Computed values

Crystal & Symmetry & Case & Method & Remark & Result \\
\hline
Ge2CO2 & I-4m2 & -2% biaxial strain in the (001) plane & PBE+D3(BJ) & - & strain normal to the (001) plane 2.912 % \\
ordered Hf$_{0.25}$Zr$_{0.75}$O$_2$ & Amm2, No. 38 & - & DFT (PBE) & - & energy of formation -3.4 eV/atom \\
Bi2Sr2CaCu2O8 & I4/mmm & - & PBE+D3(BJ) & doubtful & density of states within about 0.4 eV of the Fermi level 0.163 states/eV per atom \\
Hf2TiRuN4 & Pmmm & at 6 GPa & DFT (PBE) & - & volume 11 Å³/atom \\
TiTaWCo$_9$ & P3m1, No. 156 & - & PET-OMat-S (machine-learned potential) & - & bulk modulus 218 GPa \\
CaPd$_2$Si$_2$ & I4/mmm, No. 139 & - & SevenNet-0 (machine-learned potential) & - & energy of formation -0.8 eV/atom \\
SrAg$_2$ZrSn$_2$ & R3m, No. 160 & - & MACE-MPA-0 (machine-learned potential) & - & bulk modulus 64 GPa \\
Ag3Cl2Br & I4/mmm & - & GFN1-xTB (tight binding) & - & lowest optical phonon at the zone centre (negative if imaginary) 12.21 cm⁻¹ \\
ordered Si$_{0.375}$Ge$_{0.625}$ & P-43m, No. 215 & +1% equibiaxial strain in (001) & DFT (PBE) & - & volume 23 Å³/atom \\
ordered Sc$_{0.75}$In$_{0.25}$N & Cmmm, No. 65 & - & DFT (PBEsol) & - & volume 12 Å³/atom \\
2H-molybdenum ditelluride & P6$_3$/mmc, No. 194 & +3.6% [1-100] uniaxial strain & DFT (LDA) & - & hole mass (harmonic mean over directions) 1.275 m_e; energy relative to the unstrained cell 11.41 meV/atom; uniaxial stress, positive in tension 4.173 GPa \\
NiAgAl$_2$ & R3m, No. 160 & +3% equibiaxial strain in (0001) & PW91 & - & density of states within about 0.2 eV of the Fermi level 0.535 states/eV per atom; mean Fermi velocity 5.320 10⁵ m/s; mean in-plane stress, positive in tension 4.594 GPa \\
ordered Na$_{0.5}$Li$_{0.5}$MgF$_3$ & Amm2, No. 38 & at 2.5 GPa & DFT (PBEsol) & - & volume 10 Å³/atom \\
ZrSiTe (zirconium silicon telluride) & P4/nmm, No. 129 & -0.5% equibiaxial strain in (100) & PET-OMat-S+D3(BJ) (machine-learned potential) & - & energy relative to the unstrained cell 0.597 meV/atom; mean in-plane stress, positive in tension -0.965 GPa \\
CuMnSb & I-4m2, No. 119 & -3% [100] uniaxial strain & DFT (PBEsol) & - & net moment 0.0 μB/atom \\
Zn$_3$S$_2$Se & P3m1, No. 156 & at 1.5 GPa & Stillinger-Weber (force field) & - & lowest optical phonon at the zone centre (negative if imaginary) 81.39 cm⁻¹ \\
2H-WSe2 & P63/mmc & -1.5% biaxial strain in the (0001) plane & PBE+D3(BJ) & - & strain normal to the (0001) plane 0.607 % \\
MgZn2O3 & R3 & at 15 GPa & DFT (PBEsol) & - & volume 11 Å³/atom \\
ordered Hf$_{0.5}$Zr$_{0.5}$WO$_4$ & P2/m, No. 10 & - & DFT (PBEsol) & - & density 8.891 g/cm³; mean distance to the nearest neighbour 2.002 Å; lattice constant a 4.888 Å; lattice constant b 2.969 Å; lattice constant c 9.851 Å; β of the conventional cell 90.86 ° \\
Pb$_3$Hf$_2$O$_7$ & I4/mmm, No. 139 & - & DFT (PBEsol) & - & calculated smallest direct gap 2.021 eV \\
BaSrInTaO6 & F-43m & - & SevenNet-l3i5 (machine-learned potential) & - & energy of formation -2.7 eV/atom \\
TiMn$_2$NbO$_8$ & Cmmm, No. 65 & keeping the TiV$_2$NbO$_8$ lattice & DFT (PBEsol) & - & density of states within about 0.4 eV of the Fermi level 0.399 states/eV per atom; spin polarisation near the Fermi level -21.18 % \\
Rb$_2$AgFeF$_6$ & I4/mmm, No. 139 & - & DFT (r2SCAN) & - & largest spin moment on one atom 4.250 μB \\
3C-silicon carbide & F-43m, No. 216 & - & SCAN & doubtful: it includes the strain energy of another functional's geometry & energy relative to the P3m1 structure -0.53 meV/atom \\